[HSE06 hybrid DFT] chalcopyrite zinc germanium diarsenide, rhenium replacing zinc (Re_{Zn}), 1 of 8 replaced: computed largest energy gap near the Fermi level = 0.682 eV, computed HOMO-LUMO energy gap ΔE_HL = 0.000 eV [expt.: undoped ZnGeAs2 (chalcopyrite, I-42d): band gap = 1.15 eV (at Γ)]
[r2SCAN meta-GGA] Ag2SrTe2 (I4/mmm, No. 139), selenium replacing tellurium (Se_{Te}), 1 of 18 replaced: computed largest energy gap near the Fermi level = 0.954 eV, computed HOMO-LUMO energy gap ΔE_HL = 0.954 eV